DFT results

Within r2SCAN+rVV10//rev-vdW-DF2, the reaction Ru(Me-amd)2(CO)2* → Ru(Me-amd)2(CO)* + CO* on Al-terminated RuAl(100) precovered with 22.3 Ru per nm² (1.61 nm² cell, Me-amd: N,N'-dimethylacetamidinate) (remark: the same calculation in rev-vdW-DF2 missed its lab check on clean surfaces' barriers; may include the slab's own magnetism; an adsorbed state may be short-lived; the program warned about an electronic state; the search may have missed a lower arrangement of the layer) is found to have an activation barrier relative to the adsorbed reactant of 0.23 eV. Within RPBE//rev-vdW-DF2, the reaction N2* → 2 N* on Ir(100) is found to have an activation barrier relative to the adsorbed reactant of 1.52 eV and an apparent activation barrier, referenced to the gas-phase reactant of 1.25 eV. the reaction Ni(CH2CHCH2)(Cp)* → Ni(CH2CHCH)(Cp)* + H* on Al/Ni-terminated NiAl(110) precovered with 3.0 (Cp) per nm² (1.64 nm² cell) was studied in RPBE//rev-vdW-DF2 (remark: the barrier may be too high, as the path starts above the reactants' lowest state; the reactant is unbound in this method, so this means little), where its activation barrier relative to the adsorbed reactant equals 2.49 eV. Within optB88-vdW//rev-vdW-DF2, CH3OH* → CH2OH* + H* on Mo(110) precovered with 8.9 Cl/nm² (periodic surface cell of 1.12 square nanometres) (remark: the same calculation in rev-vdW-DF2 missed its lab check on clean surfaces' barriers; the layer rearranges into a higher form than its reference, and a lower one may exist) is found to have an activation barrier relative to the adsorbed reactant of 1.65 eV, a reverse activation energy relative to the separately adsorbed products of 0.53 eV and an apparent activation barrier, referenced to the gas-phase reactant of 1.40 eV. AlH(CH3)2* → AlH(CH3)* + CH3* on the (110) face of CoAl, Al/Co-terminated, with 3.3 CH2CHCH2 nm⁻² preadsorbed (periodic surface cell of 0.91 square nanometres) was studied in RPBE//rev-vdW-DF2 (remark: the saddle has no imaginary mode on a rigid slab; the barrier may be too low, as DFT didn't follow the whole path), where its activation barrier relative to the adsorbed reactant equals 1.19 eV, its reverse activation energy relative to the separately adsorbed products equals 1.97 eV and its apparent activation barrier, referenced to the gas-phase reactant equals 0.04 eV. SiH3Cl* → SiH3* + Cl* over Si-terminated NbSi2(10-12) in the presence of 7.8 CH3 per nm² (periodic surface cell of 1.53 square nanometres) was studied in rev-vdW-DF2 (remark: this method missed its lab check on clean surfaces' barriers; the surface itself rearranges; the layer rearranges into a higher form than its reference, and a lower one may exist; the barrier may be too high, as the path starts above the reactants' lowest state; may include a further rebuilding of the surface; the barrier may be too low, as DFT didn't follow the whole path), where its activation barrier relative to the adsorbed reactant equals 0.80 eV and its reverse activation energy relative to the separately adsorbed products equals 1.31 eV. Within optB88-vdW//rev-vdW-DF2, H2O* dissociation to OH* + H* on CH2CHCH2/Rh(111) with 3.0 CH2CHCH2 species/nm² (periodic surface cell of 1.01 square nanometres) (remark: the same calculation in rev-vdW-DF2 missed its lab check on clean surfaces' barriers) is found to have an activation barrier relative to the adsorbed reactant of 0.76 eV, a reverse activation energy relative to the separately adsorbed products of 0.80 eV and an apparent activation barrier, referenced to the gas-phase reactant of 0.38 eV. SiClN(CH3)2* → N(CH3)2* + SiCl* on the Si-terminated HfSi(210) surface (b < c < a) was studied in RPBE//rev-vdW-DF2, where its activation barrier relative to the adsorbed reactant equals 0.96 eV. the loss of one H atom from adsorbed CH3CHNH to the Pt(111) surface, leaving CH3CNH* and H* was studied in RPBE//rev-vdW-DF2, where its activation barrier relative to the adsorbed reactant equals 0.59 eV and its apparent activation barrier, referenced to the gas-phase reactant equals 0.26 eV. the reaction HfHCpCl* → HfCpCl* + H* on Hf/N-terminated HfN(100) was studied in r2SCAN+rVV10//rev-vdW-DF2 (remark: the same calculation in rev-vdW-DF2 missed its lab check), where its activation barrier relative to the adsorbed reactant equals 0.98 eV. the reaction cyclo[CH2CHCHCHCHCH]* → C6H6* + H* on Si/Ti-terminated Ti5Si3(0001) was studied in optB88-vdW//rev-vdW-DF2 (remark: the same calculation in rev-vdW-DF2 missed its lab check; the program warned about an electronic state), where its activation barrier relative to the adsorbed reactant equals 0.61 eV. Within optB88-vdW//rev-vdW-DF2, CH3CCCCH2(ads) → CH3CC(ads) + CH2C(ads) on RhAl(110) (Al/Rh termination, Al precoverage 15.8 nm⁻²) (periodic surface cell of 1.01 square nanometres) (remark: the same calculation in rev-vdW-DF2 missed its lab check on clean surfaces' barriers; the surface itself rearranges; only an estimate, as no saddle converged) is found to have an activation barrier relative to the adsorbed reactant of 1.32 eV and a reverse activation energy relative to the separately adsorbed products of 1.40 eV. Within optB88-vdW//rev-vdW-DF2, CNH* → CN* + H* on Al/Cu-terminated θ-CuAl2(101) (remark: the same calculation in rev-vdW-DF2 missed its lab check; a much lower path may exist) is found to have an activation barrier relative to the adsorbed reactant of 1.23 eV. Within r2SCAN+rVV10//rev-vdW-DF2, the reaction SiH3CH3* → CH3* + SiH3* on Si-terminated CoSi2(111) precovered with 5.4 CH3 per nm² (periodic surface cell of 1.12 square nanometres) (remark: the same calculation in rev-vdW-DF2 missed its lab check on clean surfaces' barriers; the surface itself rearranges) is found to have an activation barrier relative to the adsorbed reactant of 1.93 eV and an apparent activation barrier, referenced to the gas-phase reactant of 1.63 eV. the decomposition of Ni(CO)4* to Ni(CO)3* + CO* on CO-covered Ni/Si-terminated NiSi(111) at 6.9 CO/nm² (periodic surface cell of 1.16 square nanometres) was studied in optB88-vdW//rev-vdW-DF2 (remark: the same calculation in rev-vdW-DF2 missed its lab check on clean surfaces' barriers; the surface itself rearranges; the layer rearranges into a higher form than its reference, and a lower one may exist), where its activation barrier relative to the adsorbed reactant equals 0.50 eV and its apparent activation barrier, referenced to the gas-phase reactant equals -0.13 eV. Within r2SCAN+rVV10//rev-vdW-DF2, the reaction Ti(N(CH3)2)2Cl2* → Ti(N(CH3)2)2Cl* + Cl* on Si-terminated C54-TiSi2(111) precovered with 7.3 CH3 per nm² (periodic surface cell of 1.36 square nanometres) (remark: the same calculation in rev-vdW-DF2 missed its lab check on clean surfaces' barriers; the surface itself rearranges; the layer rearranges into a lower form than its reference; an adsorbed state may be short-lived; the layer has a lower arrangement that the search missed; counts from the reactant's rearranged layer; the top may be too high, as its layer is in a higher form than the reactant's; may include a further rebuilding of the surface) is found to have an activation barrier relative to the adsorbed reactant of 1.70 eV. Within RPBE//rev-vdW-DF2, the step CHCHCC* → C2H2* + C2* on the (001) surface of η2-CuAl (b < c < a) with Al/Cu termination is found to have an activation barrier relative to the adsorbed reactant of 1.35 eV. the reaction SiHCl3* → SiCl3* + H* on Si-terminated MnP-type RhSi(011) (axes b < a < c) precovered with 7.6 Cl per nm² (periodic surface cell of 1.58 square nanometres) was studied in optB88-vdW//rev-vdW-DF2 (remark: the same calculation in rev-vdW-DF2 missed its lab check on clean surfaces' barriers; the layer rearranges into a higher form than its reference, and a lower one may exist), where its activation barrier relative to the adsorbed reactant equals 1.18 eV and its apparent activation barrier, referenced to the gas-phase reactant equals 0.72 eV. Within RPBE//rev-vdW-DF2, CH3OH* dissociation to CH2OH* + H* on CH2CHCH2/Ru(0001) with 2.9 CH2CHCH2 species/nm² (periodic surface cell of 1.02 square nanometres) is found to have an activation barrier relative to the adsorbed reactant of 1.35 eV and a reverse activation energy relative to the separately adsorbed products of 0.85 eV. Within r2SCAN+rVV10//rev-vdW-DF2, AlHI* dissociation to AlH* + I* on the (110) face of Al-terminated D0₂₃ (ZrAl3-type) ZrAl3 (remark: the same calculation in rev-vdW-DF2 missed its lab check) is found to have an activation barrier relative to the adsorbed reactant of 0.08 eV. Within RPBE//rev-vdW-DF2, the reaction SiH3N(CH3)2* → N(CH3)2* + SiH3* on Si-terminated NiSi2(111) precovered with 3.5 N(CH3)2 per nm² (1.15 nm² cell) (remark: the layer rearranges into a higher form than its reference, and a lower one may exist; the reactant is unbound in this method, so this means little) is found to have an activation barrier relative to the adsorbed reactant of 2.64 eV. the reaction CH3CH2CHC* → CH3CHCHC* + H* on Al-terminated Ni2Al3(10-11) was studied in rev-vdW-DF2 (remark: this method missed its lab check), where its activation barrier relative to the adsorbed reactant equals 1.01 eV. the reaction AlH2(hfac)* → AlH(hfac)* + H* on Cu(111) (hfac: hexafluoroacetylacetonate) was studied in rev-vdW-DF2 (remark: this method missed its lab check; a bond is so stretched that an adsorbate may be little more than its pieces; the saddle is mainly another motion than the bond's breaking), where its activation barrier relative to the adsorbed reactant equals 0.02 eV. Within r2SCAN+rVV10//rev-vdW-DF2, adsorbed HI splitting into H* and I* on the Mo/Si-terminated (110) facet of tetragonal MoSi2 (remark: the same calculation in rev-vdW-DF2 missed its lab check) is found to have an activation barrier relative to the adsorbed reactant of 0.16 eV and an apparent activation barrier, referenced to the gas-phase reactant of -0.67 eV. Within RPBE//rev-vdW-DF2, the reaction Al(CH3)2Cl* → Al(CH3)2* + Cl* on Al-terminated γ-TiAl(110) precovered with 17.5 Al per nm² (periodic surface cell of 1.37 square nanometres) (remark: an adsorbed state may be short-lived) is found to have an activation barrier relative to the adsorbed reactant of 0.30 eV. Within r2SCAN+rVV10//rev-vdW-DF2, the reaction AlH3(N(CH3)3)* → AlH2(N(CH3)3)* + H* on Al/Ir-terminated IrAl(110) precovered with 9.8 F per nm² (periodic surface cell of 1.02 square nanometres) (remark: the same calculation in rev-vdW-DF2 missed its lab check on clean surfaces' barriers; the surface itself rearranges; a bond is so stretched that an adsorbate may be little more than its pieces; the layer rearranges into a lower form than its reference; it may split as it lands; the layer has a lower arrangement that the search missed; counts from the reactant's rearranged layer; the top may be too high, as its layer is in a higher form than the reactant's; the search may have missed a lower arrangement of the layer; may include a further rebuilding of the surface) is found to have an activation barrier relative to the adsorbed reactant of 0.60 eV. dissociation of adsorbed CH3O into CH3* and O* on Si-terminated Mo5Si3(110) was studied in optB88-vdW//rev-vdW-DF2 (remark: the same calculation in rev-vdW-DF2 missed its lab check), where its activation barrier relative to the adsorbed reactant equals 1.27 eV. Within optB88-vdW//rev-vdW-DF2, the reaction Ta(NH3)Cp(CO)4* → Ta(NH3)Cp(CO)3* + CO* on N-terminated ε-TaN(10-11) (remark: the same calculation in rev-vdW-DF2 missed its lab check) is found to have an activation barrier relative to the adsorbed reactant of 0.14 eV. Within r2SCAN+rVV10//rev-vdW-DF2, SiCl4* → SiCl3* + Cl* on O-precovered, Si-terminated tetragonal WSi2(112) (12.1 O/nm²) (periodic surface cell of 1.24 square nanometres) (remark: the same calculation in rev-vdW-DF2 missed its lab check on clean surfaces' barriers; the surface itself rearranges; the barrier may be too high, as the path starts above the reactants' lowest state; the layer rearranges into a higher form than its reference, and a lower one may exist; may include a further rebuilding of the surface; the barrier may be too low, as DFT didn't follow the whole path) is found to have an activation barrier relative to the adsorbed reactant of 2.12 eV. the reaction SiBr3Cl* → SiBr3* + Cl* on Sc/Si-terminated ScSi(010) (axes c < a < b) was studied in optB88-vdW//rev-vdW-DF2 (remark: the same calculation in rev-vdW-DF2 missed its lab check; the path may rise further; it probably has a faster way to split; only an estimate, as no saddle converged; further bonds break past the saddle), where its activation barrier relative to the adsorbed reactant equals 0.00 eV and its apparent activation barrier, referenced to the gas-phase reactant equals -3.43 eV. Within rev-vdW-DF2, SiBrCl2* ⟶ SiBrCl* + Cl* on the Si-terminated ZrSi2(021) surface (c < a < b) (remark: this method missed its lab check; the barrier may be too low, as DFT didn't follow the whole path) is found to have an activation barrier relative to the adsorbed reactant of 0.22 eV.